Simulation summary

crystal & symmetry & functional & color coordinate L* & redness (a*) & CIE 1976 b* coordinate & chroma C* \\
\hline
Pd$_4$Sr$_3$Zn$_4$ & I$\bar{4}$3m & r²SCAN & 77 & 6 & 6 & 8 \\
ordered Mg$_2$In$_{0.5}$Ga$_{0.5}$ & P4/mmm & r²SCAN & 80 & -12 & -12 & 17 \\
SrYIn & P4/nmm & r²SCAN & 72 & -1 & -7 & 7 \\
Ca$_2$Ga$_3$PtZn$_4$ & P$\bar{4}$m2 & r²SCAN & 83 & -4 & 7 & 8 \\
MoVW & I4mm & r²SCAN & 80 & 2 & -2 & 3 \\
Al$_3$RuSc$_3$Si$_2$ & P$\bar{6}$2m & r²SCAN & 74 & 6 & -7 & 9 \\
Al$_2$LaPd$_4$Zr & P$\bar{6}$m2 & r²SCAN & 70 & 0.00 & -3 & 3 \\
Ge$_4$LaNi$_9$ & I4/mcm & r²SCAN & 77 & 1 & 7 & 8 \\
HfNbTiZr & P4mm & r²SCAN & 81 & -1 & 4 & 4 \\
Mo$_4$V$_3$W & P4/mmm & r²SCAN & 81 & 0.00 & 1 & 2 \\
B31 manganese phosphide & - & r²SCAN & 75 & 0.00 & 4 & 4 \\
Cr$_2$O$_6$Y & P$\bar{3}$1m & r2SCAN+U & 48 & 3 & 5 & 6 \\
CHf$_4$In$_2$N & P$\bar{3}$m1 & r²SCAN & 77 & -1 & -1 & 2 \\
CuPdPtSe$_4$ & Imma & r²SCAN & 77 & -5 & 2 & 5 \\
Ga$_3$MnRh$_4$ & Pmmm & r²SCAN & 75 & 0.00 & 0.00 & 0.00 \\
YNi2Al3 & P6/mmm & r²SCAN & 73 & 1 & -3 & 3 \\